First-principles data

| crystal | space group | system | theory | calculated energy band gap [eV] |
|---|---|---|---|---|
| Al3P2As | I-4m2, no. 119 | (110) in-plane biaxial strain of +1% | HSE06@PBE | 2.05 |
| GeSi7 | P-43m, no. 215 | - | GFN1-xTB (tight binding) | 0.23 |